alpha-WP2 by r²SCAN+rVV10 → density of states N(E) averaged over approximately EF ± 0.4 eV 0.293 states/eV per atom
Cu2PdSn [Pmn21], V_Sn⁰ center, 32-atom supercell by GGA-PBEsol → density of states N(E) averaged over approximately EF ± 0.4 eV 0.371 states/eV per atom